| formula | space group | theory | E_form [eV per atom] |
|---|---|---|---|
| WMoSi4 | P4/mmm | WC | -0.5 |
| ZrTiMoLi | F-43m | DFT (PBEsol) | 0.1 |
| ordered AlP0.25As0.75 | P-4m2 | PET-OMat-S (machine-learned potential) | -0.5 |
| Ti3Ir2NiZn3 | P-62m | r2SCAN+rVV10 | -0.6 |
| TiWIr6 | P4/mmm | mBEEF | -0.6 |
| CsRhS2 | R-3m | PET-MAD-S 1.6 (machine-learned potential) | -0.9 |
| MgScCu2 | Fm-3m | SevenNet-l3i5 (machine-learned potential) | -0.2 |
| Ba3Y2S6 | I4/mmm | DFT (PBEsol) | -2.1 |
| LiZnBiF6 | P3 | SCAN+rVV10 | -2.7 |
| In3GaP2Sb2 | C2 | DFT-LDA | -0.2 |
| VTa2N3 | R32 | DFT (PBEsol) | -1.3 |
| NbWMo2Si8 | P4/mmm | r2SCAN+SOC | -0.4 |
| AgYScAl | F-43m | SevenNet-0 (machine-learned potential) | -0.4 |
| Zn3Te2Se | Immm | HSE06 hybrid DFT | -0.3 |
| ScPd2Ag | P4/mmm | r2SCAN+D3(BJ)-ATM+SOC | -0.7 |
| ordered GeS0.75Se0.25 | P4/mmm | r2SCAN meta-GGA | -0.1 |